DFT results

Crystal, System, Method, Remark, Bare-substrate work function [eV]
uncovered β-Mo2N (001) surface, "ordered monolayer of the carboxylic acid C9H18O2 (R-COOH → RCOO* + ½ H2, R = octyl), 1-molecule cell, 5.54 molecules/nm²", r2SCAN+rVV10 on rev-vdW-DF2 geometries, not checked against measurements; r2SCAN+rVV10's magnetism here may be an artefact, 3.81